DFT results

| Compound | System | Functional | Remark | E_vac(modified) − E_vac(unmodified), each relative to the potential deep in the slab [eV] |
|---|---|---|---|---|
| fluorinated (0001) surface of wurtzite ZnO (initial bridging F coverage 5.6 nm⁻²) at an adsorbed HF coverage of 1.8 nm⁻² | in-plane supercell area: 1.08 nm2 | r²SCAN+rVV10 | a rebuilt layer, which a real surface needn't reach; the polar slab has an unscreened field | -0.46 |
| Si(100)-(2×1), with one H on each dimer atom, after replacing 0.8 H per nm² by I | 1.18 nm² cell | r²SCAN+rVV10 | this method missed its lab check on level shifts | 0.19 |
| initially clean monoclinic ZrO2(-111) with 0.8 HCl per nm² adsorbed | in-plane supercell area: 1.33 nm2 | HSE06//r²SCAN+rVV10 | - | 0.11 |
| pre-fluorinated monoclinic HfO2(-111) (rearranged, F-bearing) that has lost 2.3 O/nm² and gained 2 F in place of each lost atom | in-plane supercell area: 1.31 nm2 | RPBE//r²SCAN+rVV10 | a rebuilt layer, which a real surface needn't reach | -0.84 |
| initially bare Si0.5Ge0.5(100), with buckled dimers (p(2×2)), after adsorbing 16.3 F per nm² | in-plane supercell area: 1.23 nm2 | HSE06//r²SCAN+rVV10 | a rebuilt layer, which a real surface needn't reach; one random arrangement of the alloy; r2SCAN+rVV10 missed its lab check on level shifts | 1.33 |
| initially bare rutile TiO2(110), after replacing 5.2 O per nm² by 2 Br each | 1.15 nm² cell | r²SCAN+rVV10 | a rebuilt layer, which a real surface needn't reach; sensitive to the slab's thickness | 0.87 |
| SiO2(0001) α-quartz slab, initially clean with siloxane termination, following replacement of oxygen by fluorine (3.5 O nm⁻², 2 F for each) | in-plane supercell area: 1.44 nm2 | HSE06//r²SCAN+rVV10 | a rebuilt layer, which a real surface needn't reach | 0.57 |
| OH-terminated a-Al2O3 (rearranged) after substitution of Br for 3.6 OH per nm² | in-plane supercell area: 1.11 nm2 | rev-vdW-DF2//r²SCAN+rVV10 | a rebuilt layer, which a real surface needn't reach; one patch of a glass that a learned potential made | 2.38 |
| NH2/NH3-terminated AlN(0001) (3:1, one ligand on every top Al) after HF adsorption at 1.0 nm⁻² | in-plane supercell area: 1.00 nm2 | r²SCAN+rVV10 | the polar slab has an unscreened field | 0.03 |
| OH-terminated a-InGaZnO4 (rearranged) after substitution of Br for 0.9 OH per nm² | in-plane supercell area: 1.16 nm2 | rev-vdW-DF2//r²SCAN+rVV10 | one patch of a glass that a learned potential made | 0.48 |
| initially bare bixbyite In2O3(111), after replacing 3.4 O per nm² by S | in-plane supercell area: 1.78 nm2 | rev-vdW-DF2//r²SCAN+rVV10 | - | 0.48 |
| rearranged configuration of a-Si3N4 with surface NH2 and NH after Cl-for-NH2 substitution at 2.6 nm⁻² | in-plane supercell area: 1.16 nm2 | RPBE//r²SCAN+rVV10 | one patch of a glass that a learned potential made | 0.88 |
| initially clean Ge(100)-p(2×2) with buckled dimers after adsorption of 9.4 O atoms per nm² | in-plane supercell area: 1.28 nm2 | HSE06//r²SCAN+rVV10 | a rebuilt layer, which a real surface needn't reach; r2SCAN+rVV10 missed its lab check on level shifts | 0.74 |
| reconstructed, initially bare β-Ga2O3(010) surface with 10.2 HBr/nm² adsorbed | in-plane supercell area: 1.37 nm2 | rev-vdW-DF2//r²SCAN+rVV10 | a rebuilt layer, which a real surface needn't reach | 0.12 |
| initially bare NiO(100), after replacing 0.7 O per nm² by 2 Cl each | in-plane supercell area: 1.38 nm2 | HSE06//r²SCAN+rVV10 | - | 0.85 |